| compound | symmetry | method | formation energy per atom [eV atom⁻¹] |
|---|---|---|---|
| Pd₄Pt₄Ag | #139 | r2SCAN | -0.02 |
| AgNb₃O₈ | #72 | r2SCAN | -2.55 |
| LaPd₃Pt₂ | #65 | r2SCAN | -0.72 |
| LaRh₆Ge₄ | #187 | r2SCAN | -0.79 |